full-Heusler SnFe2Ti | DFT-HSE06 | lowest zone-center optical phonon frequency (negative if imaginary): 241.5 cm⁻¹
orthorhombic K3H2F [Immm, orthorhombic], at 1.5 gigapascals | MACE-MPA-0 (machine-learned potential) | lowest zone-center optical phonon frequency (negative if imaginary): 97.42 cm⁻¹
τ-manganese aluminum | DFT-PBEsol | lowest zone-center optical phonon frequency (negative if imaginary): 296.9 cm⁻¹
baddeleyite titanium(IV) oxide, biaxially strained by +3% in the (001) plane, cell otherwise fixed | DFT-r2SCAN | lowest zone-center optical phonon frequency (negative if imaginary): 119.7 cm⁻¹